DFT results

beta-Si3N4, substitutional S on the N site, 2c (on the threefold axis) N site, charge -1, no free-carrier scattering, 1e20 defects/cm³, averaged over directions | r²SCAN + T-matrix and Boltzmann transport (remark: this method missed its lab check on dopants that give free carriers; the defect's scattering is probably a little low; this method makes the pure crystal's conductivity far too high) | lattice thermal conductivity κL at 200 K 155 W m-1 K-1 | lattice thermal conductivity κL at 400 K 78.7 W m-1 K-1 | lattice thermal conductivity κL at 600 K 54.6 W m-1 K-1